VFe3 (P4/mmm, no. 123) / r²SCAN / average volume per atom: 12.1 A^3/atom